- Al<sub>2</sub>Ni<sub>3</sub>PdHf<sub>2</sub>(11-20) surface (#156), slab thickness = 8.2 Å: r2SCAN mean nearest-neighbor separation 2.465 Å, geometric slab thickness excluding atomic radii 6.292 Å, shortest interatomic distance 2.372 Å
- Pb<sub>3</sub>SnCa<sub>2</sub>Sr<sub>2</sub>Te<sub>8</sub> (#12): HSE06 mean Sn–neighbor distance (6 nearest neighbors) 3.209 Å, mean Pb–neighbor distance (6 nearest neighbors) 3.278 Å
- scheelite-type lutetium vanadate(101) surface (#88), slab thickness = 9.0 Å: HSE06 ionization potential (IP) 7.11 eV
- ordered Mg<sub>0.5</sub>Hg<sub>0.5</sub>S (#8): MACE-MPA-0 (machine-learned potential) incompressibility 52 GPa
- Cd6SSe4Te (C2), (100) surface, 19.4 Å film: HSE06 calculated bandgap energy 1.84 eV
- PdFeYSi<sub>2</sub> (#119): TM mean density of states in a window of roughly ±0.4 eV centred on E<sub>F</sub> 0.557 states/eV per atom
- TiRuIrAl, (110) film, about 11 Å thick: PBEsol work function Φ 4.67 eV
- AlWO<sub>4</sub> (#65), Sb atom occupying a W lattice site (Sb<sub>W</sub>), 1 of 4 replaced: MS1 substitution energy E<sub>sub</sub> 1.72 eV